Q: What does HSE06 hybrid DFT give for a Zr atom (bonded to 6 O at 2.04 to 2.35 Å; 2.3 Å from the defect's centre; 4.2 Å into the amorphous ZrO2 from the interface) at an O vacancy (charge 0; 5.6 Å into the amorphous ZrO2 from the interface) in a stack of a-ZrO2-coated a-Al2O3 (remark: one small model of the interface)?
A: The IAO-derived net atomic charge q(Zr) in the ground state is 1.28 e.

Q: What does r2SCAN meta-GGA give for a Zn atom (bonded to 5 O; 3.53 Å from the defect) at an O vacancy holding one H (charge +1; as H on metal; the missing O was bonded to 2 In and 2 Zn; nearest metals Zn at 1.9 Å, In at 2.0 Å, Zn at 2.3 Å, In at 2.4 Å and Ga at 3.4 Å) in a-InGaZnO4 obtained at a quenching rate of 3 K ps⁻¹ (remark: such values missed their lab check; a learned potential made the glass)?
A: The C_Q(⁶⁷Zn) is 17.8 MHz and the electric field gradient asymmetry parameter is 0.51.

Q: What does rev-vdW-DF2 give for the elementary step SiHBr2* → SiHBr* + Br* on the Si-terminated (210) surface of HfSi (cell with b < c < a)?
A: The Br-Si bond length in the transition state (breaking bond) is 2.87 angstrom, the rigid-slab imaginary frequency at the first-order saddle point, given as a positive number is 123 cm⁻¹, the total net Bader charge of the adsorbed species in the TS geometry is -0.86 e and the zero-point vibrational energy correction to the forward reaction barrier is -0.02 eV.

Task: estimate the r2SCAN meta-GGA result for GaSb (space group F-43m) doped with Sn to 1.1×10²¹ cm⁻³ (6.25% substitution of Ga) (periodically arranged neutral impurities, cell dimensions from r2SCAN+rVV10 for the undoped crystal, no spin-orbit interaction) (remark: the same calculation in HSE06 missed its lab check; the sampled k-points may miss some valleys).
Answer: Fermi level with the valence band maximum set to zero 1.096 eV, doping-induced increase in optical bandgap 0.645 eV, optical (conductivity) effective mass of electrons 0.203 m_e and unscreened plasma energy ħω_p 2.73 eV